{"compound": "monoclinic HfO2", "space_group": "P21/c", "system": "Ca on Hf's site next to interstitial Cu, charge +1", "method": "r2SCAN", "Bader atomic charge at a single Hf site (distance to defect centre: 3.9 Å) [e]": 2.61, "Bader atomic charge at a single O site (distance to defect centre: 4.1 Å) [e]": -1.36, "Bader atomic charge at a single O site (distance to defect centre: 5.4 Å) [e]": -1.34, "Bader atomic charge at a single O site (distance to defect centre: 5.7 Å) [e]": -1.34}
{"compound": "cubic Al2Au", "space_group": "No. 225", "system": "vacancy-mediated migration of Hf, on the Al sublattice, in a pair with one Al vacancy", "method": "r2SCAN", "QTAIM (Bader) net atomic charge of Hf at the saddle point [e]": 1.56, "μ(Hf) at the transition state [Bohr magnetons]": 0, "defect relaxation volume in the saddle-point configuration [Å³]": 3.0, "minimum Hf-Al distance at the transition state [Å]": 2.78, "minimum Hf-Au distance at the transition state [Å]": 2.79}
{"compound": "Ni2Si", "space_group": "Pnma", "system": "Hf on Si's site", "method": "r2SCAN", "net Bader charge of hafnium [e]": 1.56, "local magnetic moment on Hf [Bohr magnetons]": 0, "Ω_rel [Å³]": 10.0, "minimum Hf-Ni distance [Å]": 2.45, "minimum Hf-Si distance [Å]": 3.01}
{"compound": "hydroxylated anatase TiO2(001), with 4.7 terminal OH per nm²", "system": "Hf atom (bonded to 4 N, and to 2 O of the surface) of intact adsorbed Hf(NMe2)4, coverage 0.78 per nm²", "method": "r2SCAN on r2SCAN+rVV10 geometries", "remark": "the real surface's full reconstruction is left out; at best metastable, as a reacted form is lower", "Bader charge on Hf in the ground state [e]": 2.46, "Bader charge on core-ionised Hf, counting the hole's positive charge [e]": 2.48, "adsorbate's uptake of Bader electrons in response to core ionisation (overstates the charge transfer)": 0.33}
{"compound": "added Hf atom in a-MoN", "system": "inserted into the largest voids, then relaxed, average over sites", "method": "r2SCAN", "remark": "a learned potential made the glass", "Bader effective charge of Hf at its stable site, positive for electron loss [e]": 2.18, "Bader atomic volume of Hf in the relaxed resting position [Å³]": 10.9, "magnetic moment of Hf at rest (not at a saddle point) [Bohr magnetons]": 0, "nearest-neighbour distance from Hf at its equilibrium position [Å]": 2.07}
{"compound": "HfSiO4", "space_group": "I41/amd", "system": "Ti on Hf's site next to a vacancy of O, charge +2, atom: Hf with 7 O at 2.06 to 2.35 Å, 2.4 Å from the defect", "method": "r2SCAN", "ground-state Bader charge of Hf [e]": 2.74, "change in Hf Bader charge relative to the perfect crystal [e]": 0.00}
{"compound": "c-In2O3", "system": "Hf_In–Mg_In complex, charge 0, on the In site with 6 O at 2.13 to 2.23 Å and the In site with 6 O at 2.18 Å, atom: Hf with 6 O at 2.04 to 2.18 Å, part of the defect", "method": "r2SCAN", "ground-state Bader charge of Hf [e]": 2.62}
{"compound": "cubic CoSi2", "space_group": "No. 225", "system": "brittle cleavage along a (111) sheet of Hf solutes occupying Co lattice sites, CaF2-type structure, Hf areal density 2.05 nm⁻² or 1 per 4 in-plane primitive cells, neutral supercell, cut between layers spaced 1.53 Å, Si outermost on both faces, Hf residing on the relaxed cleaved surface", "method": "r2SCAN", "net Bader charge of hafnium [e]": 1.43, "minimum Hf-Si distance [Å]": 2.625, "height h_Hf above the highest host surface atom [Å]": -0.28}
{"compound": "pristine molybdenum (110) substrate", "system": "Hf atom (bonded to O, H and 11 C, and to Mo of the surface) of intact adsorbed Hf(MeCp)2Me(OMe), 0.65 nm⁻² coverage", "method": "r2SCAN on r2SCAN+rVV10 geometries", "remark": "partly dissociated, with a bond stretched by over 18%; at best metastable, as a reacted form is lower", "Bader charge on Hf in the ground state [e]": 2.00, "Bader charge on core-ionised Hf, counting the hole's positive charge [e]": 1.68, "adsorbate's uptake of Bader electrons in response to core ionisation (overstates the charge transfer)": 1.03}
{"compound": "pristine aluminum (111) substrate", "system": "Hf atom (bonded to 3 N and 5 C) of intact adsorbed HfCp(NMe2)3, 0.91 nm⁻² coverage", "method": "r2SCAN on r2SCAN+rVV10 geometries", "Bader charge on Hf in the ground state [e]": 2.27}
{"compound": "hydroxylated α-cristobalite SiO2(101) (single silanols, 4.9 OH/nm²)", "system": "Hf atom (in C2H7Cl2HfN2; bonded to 2 N and 2 Cl, and to 2 O of the surface) of the adsorbed product of the step O-HfCl3* + Me2NNH2 → O-HfCl2(NHNMe2)* + HCl (earlier: HfCl4 binds at O-H and loses Cl as HCl), 0.61 nm⁻² coverage", "method": "r2SCAN on r2SCAN+rVV10 geometries", "remark": "the product may have lower forms", "Bader charge on Hf in the ground state [e]": 2.45, "Bader charge on core-ionised Hf, counting the hole's positive charge [e]": 2.51, "adsorbate's uptake of Bader electrons in response to core ionisation (overstates the charge transfer)": 0.26}